## LiMnSnO4 (Pmc2_1), ferromagnetically ordered
DFT-PBEsol results
a-axis lattice constant: 3.007 Å
lattice constant b: 5.413 Å
c-axis lattice parameter: 9.605 Å
mass density: 5.196 g/cm^3
mean NN distance: 1.952 Å

## ordered Ga0.75Al0.25N (Pm), +2.4% [010] uniaxial strain
DFT-PBEsol results
a-axis lattice constant: 5.120 Å
lattice constant b: 3.240 Å
c-axis lattice parameter: 5.434 Å
mass density: 5.382 g/cm^3
mean NN distance: 1.924 Å
shortest N–X distance (X in the first shell): 1.897 Å